When CaHgZn₂S₄ [I4̄2m] is calculated with an optimally tuned hybrid (PBE-based), the tuned SR EXX fraction is 30.5 % and the Wannier function spread (tuning orbital) is 2.43 Å².

We ran an optimally tuned hybrid (PBE-based) on bixbyite In2O3 [Ia-3] and found that its tuned SR EXX fraction is 22.0 % and its Wannier function spread (tuning orbital) is 1.40 Å².